Crystal, Case, Method, Maximum pull-back force F_max(SiHF) [eV/Å], SiHF height relative to its initial position at maximum force [angstrom], SiHF exit angle relative to the normal as it clears the surface [degrees], in-plane COM kinetic energy of the outgoing SiHF as it escapes the surface [eV], ro-vibrational KE of SiHF upon detachment from the surface [eV], Instantaneous kinetic energy of the substrate atoms as the SiHF breaks clear [eV]
Si0.5Ge0.5(100)-(2×1):H surface (initially one H per dimer atom) with HF added at a coverage of 0.8 nm⁻², "recoil ejection of SiHF from the surface, one run with SiHF recoiling as a unit at an initial 7.019 eV along the outward normal, bound to the surface by 2 Si–Si bonds, its Si starting 1.47 Å below the uppermost atom, 1.22 nm² supercell at 0 K", r2SCAN molecular dynamics, 3.57, 1.02, 17, 0.04, 0.55, 0.90